r2SCAN+SOC run on Pt-Al compound Pt7Al [Fm-3m, cubic], uniaxial strain ε = +2% along [111] finished: E_strained − E_unstrained = 4.521 meV per atom, stress along the uniaxial loading direction (positive for tension) = 4.694 GPa
BEEF-vdW run on ordered Si0.5Sn0.5 [I-4, tetragonal] finished: directionally averaged hole effective mass (harmonic mean) = 0.070 m0
r2SCAN+D3(BJ) run on Mg8SeTe7 [Fmm2], +0.75% biaxial strain in the (100) plane finished: directionally averaged hole effective mass (harmonic mean) = 0.738 m0
SCAN run on Sc4SnSb2Se [I-42m, tetragonal] (remark: doubtful) finished: CBM effective mass = 2.06 m0
DFT (PBEsol) run on SnGe2SeTe2 [I4/mmm, tetragonal] finished: B0 = 55 GPa
MACE-MPA-0 (machine-learned potential) run on Sc4InAl2N7 (scandium indium aluminum nitride) [R-3m, rhombohedral], at 4.5 GPa finished: V/N = 10.7 Å3/atom
DFT (r2SCAN) run on Hf-Ni-Al compound HfNi6Al [Amm2, orthorhombic] finished: crystal density = 9.834 g/cm^3, average nearest-neighbor distance = 2.491 angstrom, lattice parameter a = 7.211 angstrom, b = 5.112 angstrom, c = 15.33 angstrom, mean bond length between the Ni site and its 12 nearest neighbours = 2.554 angstrom
MACE-MPA-0 (machine-learned potential) run on Zn2HgS2Te [Imm2, orthorhombic] finished: B0 = 49 GPa
BEEF-vdW run on Mg2HfZrRh2Ga2 [P-4m2, tetragonal], P-4m2 site ordering, fraction of unlike pairs = 33% finished: density of states within about 0.4 eV of the Fermi energy = 0.446 states/eV per atom
DFT (r2SCAN) run on In7PAs4Sb2 [R3m] finished: lattice parameter a = 4.390 angstrom, c = 75.39 angstrom, crystal density = 5.455 g/cm^3, average nearest-neighbor distance = 2.661 angstrom
MACE-MPA-0 (machine-learned potential) run on MgPb4Se5 (magnesium lead selenide) [R-3m, rhombohedral] finished: frequency of the lowest Γ-point optical mode (negative values denote imaginary frequencies) = 29.57 cm^-1
DFT (PBEsol) run on Ce-Pt-Zn compound CePt2Zn3 [P6/mmm, hexagonal] finished: spin polarisation near the Fermi level = 50.23 %
WC run on Mg2Hg3Zn2Te7 (magnesium mercury zinc telluride) [R3m, rhombohedral] finished: CBM effective mass = 0.04 m0
PET-MAD-S 1.6 (machine-learned potential) run on LiBaPb3B3N6 [R-3m, rhombohedral] finished: formation enthalpy = -0.49 eV per atom
hybrid DFT (HSE06) run on CO (carbon monoxide) [F-43m, cubic] finished: theoretical bandgap = 0.00 eV
PET-OMat-S (machine-learned potential) run on Cr-Ru-Zn compound Cr3Ru4Zn [R-3m, rhombohedral] finished: Voigt–Reuss–Hill shear modulus = 81.29 GPa, isotropic Young's modulus in the Voigt–Reuss–Hill (VRH) scheme = 217.2 GPa, elastic stiffness coefficient c11 = 369.1 GPa, elastic stiffness coefficient c12 = 161.7 GPa, elastic stiffness coefficient c13 = 141.3 GPa, elastic stiffness coefficient c33 = 363.3 GPa